Simulation summary

Si₀.₅Ge₀.₅(100) with Si–OH and Ge–H on every dimer, alternating sides along the dimer row, F atom (bonded to Cl; accepting an H bond from O; one of 3 alike) of intact adsorbed ClF3, 0.82 nm⁻² coverage
functional: r²SCAN on r²SCAN+rVV10 geometries
remark: one random arrangement of the alloy; at best metastable, as a reacted form is lower; less sure, as electrons probably drifted into a level that the hole pulls down
Bader charge of F (with the core hole, counting its charge): 0.04 e
adsorbate's gain of Bader electrons with the core hole (which overstates the charge transfer): 0.36